Compound & Space group & Functional & Remark & Formation energy [eV/atom] \\
\hline
LiBa$_{2}$Sr$_{2}$B$_{3}$N$_{6}$ & Fmmm, orthorhombic & DFT-LDA & doubtful: it includes the strain energy of another functional's geometry & -1.46 \\
CsFeF$_{4}$ & Pbcm, orthorhombic & DFT (PBEsol) & not the ground state & -2.41 \\